Calculations on a Ge•(Si₂Ge) dangling bond near the relaxed Si0.5Ge0.5(001)/SiO2 boundary (0.9 Å into the Si0.5Ge0.5 from interface 1, total charge 0, reaction: Ge-H + H′2 → Ge-H′ + HH′) with HSE06 (remark: one path at one site in one model; this method missed its lab check) yield a reaction energy, ΔE of 0.00 eV.

Calculations on the aqueous cleavage of the Si-N bond of Si(OH)3-NHSiH3 (a cluster model of silicon nitride) by H3PO4 (6 further explicit waters, etchant at 1 mol/L, associative path) with ωB97M-V/SMD//B3LYP-D4 (remark: this method missed its lab check; ωB97M-V's Si-N barriers are far below those from measured etch rates) yield an activation free energy at 25 °C (largest rise from the reactants or any earlier minimum) of 36.5 kJ/mol, a log10 of the Eyring rate constant per bond (s⁻¹) at 25 °C and 1 M etchant of 6.4 and a log10 of the bimolecular Eyring rate constant per bond (L mol⁻¹ s⁻¹, 25 °C, dilute limit) of 6.4.